C26H26Br2N2O3 in P-1, no. 2 was studied in PBEsol+D3(BJ) (remark: doubtful), where its electron effective mass equals 6.33 m_0.
Within HSE06, SrGe5Te6 in C2/m, no. 12 (on the lattice of SrSn5Te6) is found to have an electron effective mass of 0.21 m_0.
NaSrRhF6 in P312 (+1.6% biaxial strain in the (0001) plane) was studied in HSE06 (remark: doubtful), where its electron effective mass equals 4.26 m_0.
gamma-SeO2 in Pmc21 was studied in rev-vdW-DF2, where its electron effective mass equals 0.89 m_0.
C10H2Cl2O2S2 in C2/c, no. 15 was studied in r2SCAN+D3(BJ), where its electron effective mass equals 3.68 m_0.
SnReF6 in R-3, no. 148 was studied in vdW-DF, where its electron effective mass equals 2.06 m_0.
MgCd3Zn2S6 in P3m1, no. 156 (-2% biaxial strain in the (11-20) plane) was studied in HSE06, where its electron effective mass equals 0.21 m_0.
MgHg4Zn3S8 in P3m1 was studied in r2SCAN, where its electron effective mass equals 0.12 m_0.
Within AM05, MgLiCuSnSTe3 in P1 (remark: doubtful) is found to have an electron effective mass of 0.15 m_0.
r-BN in R3m, no. 160 (+3% shear strain between [1-100] and [11-20]) was studied in LDA, where its electron effective mass equals 0.49 m_0.
C10H14O4Pt in P-1, no. 2 (at 6 GPa) was studied in MVS, where its electron effective mass equals 1.77 m_0.
Within PBEsol, wolframite-type GaTaO4 (+3% biaxial strain in the (001) plane, other dimensions held) is found to have an electron effective mass of 0.91 m_0.
NaLiBeGeSe4 in I-4, no. 82 (-0.5% uniaxial strain along [001]) was studied in r2SCAN, where its electron effective mass equals 0.69 m_0.
LaBiSc2O6 in Pmn2_1, no. 31 (on the lattice of LaBiIn2O6) was studied in r2SCAN, where its electron effective mass equals 1.19 m_0.
Within r2SCAN+D3(BJ)-ATM, rhombohedral CdSnO3 is found to have an electron effective mass of 0.21 m_0.
Ba4BiTe2I in I4/mmm, no. 139 was studied in mBEEF, where its electron effective mass equals 0.39 m_0.
MnAlSi in Pnma was studied in r2SCAN (remark: doubtful), where its electron effective mass equals 1.06 m_0.
Within HSE06, Sr3Pb5O8 in I4mm, no. 107 (on the lattice of Ba3Pb5O8) is found to have an electron effective mass of 0.85 m_0.
vacancy-ordered double perovskite Rb2PtCl6 was studied in HSE06, where its electron effective mass equals 0.71 m_0.
Measurements on TiO2 (anatase, I41/amd) find an electron mass of 1 m_e (approximate). Within PBEsol, TiO2 in Pnma, no. 62 is found to have an electron effective mass of 2.17 m_0.
Within LDA, C3H9ClSn in P2_1/m, no. 11 is found to have an electron effective mass of 0.66 m_0.
Within r2SCAN, H4MnO2Cl2 in C2/m, no. 12 (+3% uniaxial strain along [001]) (remark: not the ground state; doubtful) is found to have an electron effective mass of 2.16 m_0.
Within LDA, KSbF6 in Fm-3m, no. 225 (+0.5% uniaxial strain along [001]) is found to have an electron effective mass of 0.91 m_0.
Within r2SCAN, ordered Cd0.25Hg0.5Zn0.25S in P1, no. 1 is found to have an electron effective mass of 0.09 m_0.
Pb2CdI6 in P-31m, no. 162 was studied in rev-vdW-DF2 (remark: doubtful), where its electron effective mass equals 0.45 m_0.
Within r2SCAN+rVV10, C5BCl2MnO5 in Fdd2 (at 3 GPa) is found to have an electron effective mass of 1.92 m_0.
Within r2SCAN+D3(BJ), TiCl2 in Fmm2, no. 42 (-0.5% biaxial strain in the (010) plane) (remark: doubtful) is found to have an electron effective mass of 1.12 m_0.
Within r2SCAN, La2YBiO4Te2 in Amm2, no. 38 (remark: doubtful) is found to have an electron effective mass of 1.21 m_0.
BeCd4S5 in I-4, no. 82 (+1.5% biaxial strain in the (001) plane) was studied in PBEsol, where its electron effective mass equals 0.16 m_0.
GaAl2As3 in P3m1, no. 156 (+1.2% biaxial strain in the (0001) plane) was studied in HSE06, where its electron effective mass equals 0.11 m_0.
Bi3SbS3 in P2_1/m, no. 11 (+2% biaxial strain in the (100) plane) was studied in LDA, where its electron effective mass equals 0.18 m_0.
In the lab, SiO2 (amorphous) shows an electron mass of 0.5 m_e (film, tunnelling effective mass, thermally grown thin oxide, Fowler-Nordheim tunnelling). β-tridymite SiO2 in P63/mmc was studied in PBEsol, where its electron effective mass equals 0.58 m_0.